First-principles data

formula & symmetry & case & functional & ionization potential [eV] \\
\hline
rhombohedral ordered Cd$_{0.2}$Zn$_{0.8}$S$_{0.4}$Te$_{0.6}$ & R3m & (11$\bar{2}$0) surface plane, d$_{slab}$ = 8.3 Å & hybrid DFT (HSE06) & 6.02 \\
rhombohedral KTlCl$_2$ & R3m & (11$\bar{2}$0) surface plane, d$_{slab}$ = 4.3 Å & DFT (PBEsol) & 5.48 \\